Calculations on Na$_{2}$Te$_{5}$ (C2/m) with PET-OMAD-S (machine-learned potential) (remark: doubtful: it relaxed to a cell whose proportions differ from the given one's by over 8%) yield a formation energy of -0.37 eV per atom.

Calculations on YZn2Ge2 (P-3m1) with HSE06 hybrid DFT (remark: doubtful: it includes the strain energy of another functional's geometry) yield a formation energy of -0.41 eV per atom.

With DFT (PBEsol), we obtain for PtCu$_{2}$Al$_{3}$ (Cmmm) a formation energy of -0.47 eV per atom.

Calculations on Ir2PdGa3 (P4/mmm) with HSE06 hybrid DFT yield a formation energy of -0.64 eV per atom.

With r²SCAN+D3(BJ), we obtain for BiSb$_{3}$Te$_{4}$Br$_{4}$ (Cm) a formation energy of -0.50 eV per atom.

Calculations on Be2CdSSe2 (Cmc21) with HSE06 hybrid DFT yield a formation energy of -0.90 eV per atom.

With PET-OMat-S (machine-learned potential), we obtain for TiTa$_{2}$Mo$_{6}$ (P-31m) a formation energy of -0.11 eV per atom.

With PET-MAD-S 1.6 (machine-learned potential), we obtain for Mg2Hg4TeSSe4 (C2/m) a formation energy of -0.50 eV per atom.

Calculations on ordered CdS$_{0.5}$Te$_{0.25}$Se$_{0.25}$ (I-4m2) with HSE06 hybrid DFT yield a formation energy of -0.53 eV per atom.

With DFT (PBEsol), we obtain for GdGaO$_{3}$ (C2/m) a formation energy of -2.60 eV per atom.

With SCAN, we obtain for Ga$_{3}$SbTe$_{2}$ (P-3m1) a formation energy of -0.09 eV per atom.

With SCAN+rVV10, we obtain for Ag4SSe (P4mm) a formation energy of -0.07 eV per atom.